r2SCAN meta-GGA run on amorphous Ga-Zn mixed oxide with a molar Ga-to-Zn ratio of 1:2, Zn atom (bonded to 4 O at 1.84 to 2.32 Å), quenched structure 3, no defects (remark: such values missed their lab check; a learned potential made the glass; the sign means little, as η is near 1) finished: quadrupole coupling C_Q of ⁶⁷Zn = 37.8 MHz, field-gradient asymmetry η = 0.97
HSE06 on r2SCAN geometries run on amorphous In-Zn mixed oxide with a molar In-to-Zn ratio of 1:5, Zn atom (bonded to 4 O; 2.93 Å from the defect) at interstitial H (charge -1; as H on metal; nearest metals Zn at 1.7 Å, Zn at 1.7 Å, Zn at 2.9 Å, Zn at 3.1 Å and Zn at 3.2 Å) (remark: such values missed their lab check; a learned potential made the glass; usually not the lowest form at this charge) finished: quadrupole coupling C_Q of ⁶⁷Zn = -29.6 MHz
HSE06 on r2SCAN geometries run on amorphous In-Ga-Zn oxide (In:Ga:Zn = 1:1:4), Zn atom (bonded to 4 O; 3.61 Å from the defect) at interstitial H (charge +1; as a hydroxyl; nearest metals Zn at 2.4 Å, Zn at 2.4 Å, Zn at 2.4 Å, Zn at 2.6 Å and In at 2.7 Å) (remark: such values missed their lab check; a learned potential made the glass; includes a lasting rearrangement of the glass) finished: quadrupole coupling C_Q of ⁶⁷Zn = 22.1 MHz
LAK on r2SCAN geometries run on low-density amorphous InGaZnO₄ (5.24 g/cm³), Zn atom (bonded to 4 O; 2.46 Å from the defect) at an O vacancy with one H 4.2 Å away (charge -1; as H on metal; the missing O was bonded to 2 In and 1 Zn; the metals nearest to the vacant site are In at 1.6 Å, In at 1.8 Å, Zn at 2.2 Å, Zn at 2.6 Å and In at 3.4 Å) (remark: such values missed their lab check; a learned potential made the glass; metals trap two of the electrons, and in HSE06 such forms are almost never as stable as charge +1) finished: quadrupole coupling C_Q of ⁶⁷Zn = 20.7 MHz